Computed values

crystal; space group; theory; difference in adsorption energies ΔΔE_ads(OH − OOH) at the RPBE level [eV]
Pd20Te7; R-3; RPBE; -3.31